DFT results

## short-circuited Ni(001)/ZrO2(100)/Ni(001) capacitor with a tetragonal (P42/nmc) film, 8 cation planes thick, clamped to the polar phase's lattice, pseudocubic indices, fourfold axis in the plane along the polar phase's long axis, fcc Ni strained to fit the film, abrupt single-domain model, at the wider of its two interfaces
r²SCAN+rVV10 results
remark: not checked against measurements
number of contacts from film O to electrode Ni, normalized by interface area: 15.0 per nm²
length of the shortest contact between oxygen in the film and nickel in the electrode: 1.93 Å
avg. contact length, film O to electrode Ni: 1.98 Å
number of contacts from film Zr to electrode Ni, normalized by interface area: 26.3 per nm²
length of the shortest contact between zirconium in the film and nickel in the electrode: 2.72 Å
avg. contact length, film Zr to electrode Ni: 3.15 Å